Crystal & Space group & Case & experiment & Theory & Remark & Result \\
\hline
cubic Sr3WO6 & Fm-3m & pressure: 3 GPa & - & r²SCAN & doubtful & hole eff. mass (directional harmonic avg.) 1.733 mₑ \\
SnSi5 & R32 & - & - & PET-OMat-S (machine-learned potential) & - & compression modulus 74 GPa \\
tetragonal Mn2Zn2N & P4/mmm & - & - & PBEsol+SOC & doubtful & magnetic moment 0.85 μ_B/atom \\
rhombohedral RhCo3Ag & R3m & - & - & r²SCAN & - & magnetic moment 1.30 μ_B/atom \\
tetragonal CuAlS2 & P42/m & constrained to the CuAlSe2 lattice & unstrained CuAlS2 (chalcopyrite, I-42d): band gap 3.49 eV & PBE0-1/3 & - & theoretical VBM–CBM gap 5.77 eV \\
trigonal Ti3MoAl2 & P-3m1 & uniaxial strain ε = +0.75% along [0001] & - & PBEsol & doubtful: the average over energy may be far from the value at the Fermi level itself, and can even change the other way & DOS within ~0.2 eV of EF 0.455 states/eV per atom \\
orthorhombic Fe8Co3Pt2Ni3 & Amm2 & +0.8% (100) biaxial strain & - & PET-OMat-S (machine-learned potential) & - & strain energy Es 1.439 meV atom⁻¹; mean biaxial stress (tension positive) 2.354 GPa \\
rhombohedral BaScB2O6 & R-3 & uniaxial strain ε = -2% along [1-100] & - & PBEsol & - & cell volume per atom 12.8 Å³ per atom \\
tetragonal Zn2HgS2Te & I-4m2 & - & - & PET-OMat-S (machine-learned potential) & - & lowest zone-centre optic mode frequency (negative when imaginary) 38.36 cm⁻¹ \\
Ti5Mo3 & P4/mmm & - & - & r²SCAN & - & DOS within ~0.2 eV of EF 1.508 states/eV per atom \\
Sr2CdSeO6 & Fm-3m & - & - & r2SCANh & - & cell volume per atom 12.7 Å³ per atom \\
CdS & R3m & +3% uniaxial strain along [1-100] & unstrained CdS (hexagonal (greenockite)): band gap 2.42 eV (direct) & sX-LDA & - & theoretical VBM–CBM gap 1.66 eV \\